According to GGA-PBEsol, Ga<sub>3</sub>Ba<sub>8</sub> (P-1) has a volume of 39.3 Å³ per atom.